Calculated properties

We ran ωB97M-V//ωB97X-D3(BJ) on the gas-phase dissociative ionization e⁻ + NbHEt4 → NbEt4 + H⁺ + 2 e⁻ (remark: not checked against measurements) and found that its thermodynamic energy threshold E$_{thr}$ at 0 K is 15.72 eV.
We ran CCSD(T)//ωB97X-D3(BJ) on the gas-phase ion-pair formation e⁻ + Ge(allyl)2 → Ge(allyl)⁺ + allyl⁻ + e⁻ (remark: not checked against measurements) and found that its thermodynamic energy threshold E$_{thr}$ at 0 K is 8.30 eV.
We ran ωB97M-V//ωB97X-D3(BJ) on the gas-phase dissociative electron attachment e⁻ + Ru(CO)3(NCMe) → Ru(CO)2(NCMe)⁻ + CO (NCMe: acetonitrile) (remark: not checked against measurements) and found that its thermodynamic energy threshold E$_{thr}$ at 0 K is 0.08 eV.
When the reaction Cr(CO)$_4$(PF$_3$)(g) + e⁻ → Cr(CO)$_3$(PF$_3$)(g) + CO⁺(g) + 2e⁻ is calculated with B2GP-PLYP-D3(BJ)//ωB97X-D3(BJ) (remark: not checked against measurements), the thermodynamic energy threshold E$_{thr}$ at 0 K is 15.96 eV.
When the gas-phase ion-pair formation e⁻ + Mo(NtBu)2(NMe2)2 → Mo(NtBu)2(NMe2)⁻ + NMe2⁺ (rearranged) + e⁻ is calculated with B2GP-PLYP-D3(BJ)//ωB97X-D3(BJ) (remark: not checked against measurements), the thermodynamic energy threshold E$_{thr}$ at 0 K is 8.14 eV.
We ran CCSD(T)//ωB97X-D3(BJ) on the gas-phase electron-impact dissociative ionization e + TaF$_5$(AsH$_3$) → TaF$_5$⁺ + AsH$_3$ + 2e (remark: not checked against measurements) and found that its thermodynamic energy threshold E$_{thr}$ at 0 K is 13.87 eV.
We ran ωB97M-V//ωB97X-D3(BJ) on the gas-phase dissociative electron attachment e⁻ + La(OH)(OEt)2 → La(OH)(OEt)⁻ + OEt (remark: not checked against measurements; a structure keeps a stray imaginary mode) and found that its thermodynamic energy threshold E$_{thr}$ at 0 K is 4.05 eV.
We ran B2GP-PLYP-D3(BJ)//ωB97X-D3(BJ) on the gas-phase dissociative ionization e⁻ + Zr(OMe)4(OMe2) → Zr(OMe)4 + Me2O⁺ + 2 e⁻ (remark: not checked against measurements) and found that its thermodynamic energy threshold E$_{thr}$ at 0 K is 10.30 eV.
When the gas-phase dissociative electron attachment e⁻ + InMe(NHtBu) → In(NHtBu)⁻ + CH3 is calculated with CCSD(T)//ωB97X-D3(BJ) (remark: not checked against measurements), the thermodynamic energy threshold E$_{thr}$ at 0 K is 0.65 eV.
We ran r2SCAN-D4//ωB97X-D3(BJ) on the gas-phase dissociative ionization e⁻ + Hf(NMe2)3(SMe) → Hf(NMe2)2(SMe) + NMe2⁺ (rearranged) + 2 e⁻ (remark: not checked against measurements) and found that its thermodynamic energy threshold E$_{thr}$ at 0 K is 9.93 eV.
When the gas-phase dissociative electron attachment e⁻ + SeMe(tBu) → SeMe + tBu⁻ is calculated with ωB97M-V//ωB97X-D3(BJ) (remark: not checked against measurements), the thermodynamic energy threshold E$_{thr}$ at 0 K is 2.57 eV.
We ran B2GP-PLYP-D3(BJ)//ωB97X-D3(BJ) on the gas-phase dissociative ionization e⁻ + V(NMe2)4 → V(NMe2)3 + NMe2⁺ (rearranged) + 2 e⁻ (remark: not checked against measurements) and found that its thermodynamic energy threshold E$_{thr}$ at 0 K is 9.08 eV.
When the electron-induced heterolytic dissociation NbCl$_5$(C$_2$H$_4$) → NbCl$_5$⁻ + C$_2$H$_4$⁺ in the gas phase is calculated with ωB97M-V//ωB97X-D3(BJ) (remark: not checked against measurements), the thermodynamic energy threshold E$_{thr}$ at 0 K is 7.07 eV.
We ran PBE0-D3(BJ)//ωB97X-D3(BJ) on the gas-phase ion-pair formation e⁻ + TeH(OtBu) → Te(OtBu)⁺ + H⁻ + e⁻ (remark: not checked against measurements) and found that its thermodynamic energy threshold E$_{thr}$ at 0 K is 9.82 eV.
When the NbCl$_5$⁺ + THF + 2 e⁻ channel of gas-phase electron-impact ionization of NbCl$_5$(thf) (thf: tetrahydrofuran) is calculated with PBE0-D3(BJ)//ωB97X-D3(BJ) (remark: not checked against measurements), the thermodynamic energy threshold E$_{thr}$ at 0 K is 10.96 eV.
When the gas-phase dissociative electron attachment e⁻ + Sn(hmds)(OH) → Sn(hmds) + OH⁻ (hmds: bis(trimethylsilyl)amido) is calculated with ωB97M-V//ωB97X-D3(BJ) (remark: not checked against measurements), the thermodynamic energy threshold E$_{thr}$ at 0 K is 2.31 eV.
We ran PBE0-D3(BJ)//ωB97X-D3(BJ) on the gas-phase dissociative electron attachment e⁻ + Zn(dmp)2 → Zn(dmp) + dmp⁻ (dmp: 3-dimethylaminopropyl) (remark: not checked against measurements) and found that its thermodynamic energy threshold E$_{thr}$ at 0 K is 3.30 eV.
We ran CCSD(T)//ωB97X-D3(BJ) on the gas-phase dissociative electron attachment e⁻ + La(iPrCp) → La + iPrCp⁻ (remark: not checked against measurements; a ground state's spin is unsure; spin-contaminated; an atom's spin-orbit lowering may be too small) and found that its thermodynamic energy threshold E$_{thr}$ at 0 K is 2.30 eV.
We ran r2SCAN-D4//ωB97X-D3(BJ) on the gas-phase dissociative electron attachment e⁻ + BBr3(NHMe2) → BBr2(NHMe2) + Br⁻ (remark: not checked against measurements) and found that its thermodynamic energy threshold E$_{thr}$ at 0 K is 0.63 eV.
We ran ωB97M-V//ωB97X-D3(BJ) on the gas-phase dissociative ionization e⁻ + Hf(SMe)4 → Hf(SMe)3 + SMe⁺ (rearranged) + 2 e⁻ (remark: not checked against measurements) and found that its thermodynamic energy threshold E$_{thr}$ at 0 K is 11.86 eV.
We ran B2GP-PLYP-D3(BJ)//ωB97X-D3(BJ) on the gas-phase ion-pair formation e⁻ + AsMe2(NHtBu) → AsMe(NHtBu)⁺ + CH3⁻ + e⁻ (remark: not checked against measurements) and found that its thermodynamic energy threshold E$_{thr}$ at 0 K is 8.82 eV.
We ran r2SCAN-D4//ωB97X-D3(BJ) on the gas-phase dissociative electron attachment e⁻ + IrCp(CO)(thf) → IrCp(CO)⁻ + THF (thf: tetrahydrofuran) (remark: not checked against measurements) and found that its thermodynamic energy threshold E$_{thr}$ at 0 K is -0.55 eV.
We ran CCSD(T)//ωB97X-D3(BJ) on the gas-phase dissociative ionization e⁻ + SiF3(NHtBu) → SiF3⁺ + NHtBu + 2 e⁻ (remark: not checked against measurements) and found that its thermodynamic energy threshold E$_{thr}$ at 0 K is 14.00 eV.
We ran CCSD(T)//ωB97X-D3(BJ) on gas-phase dissociative attachment (e + Co(SiCl$_3$)(CO) → SiCl$_3$⁻ + Co(CO)) (remark: not checked against measurements) and found that its thermodynamic energy threshold E$_{thr}$ at 0 K is 0.08 eV.